## CsKCl2 (I41/amd)
r2SCAN+rVV10 results
D_calc: 2.77 g/cm^3
cohesive energy per atom: 3.35 eV per atom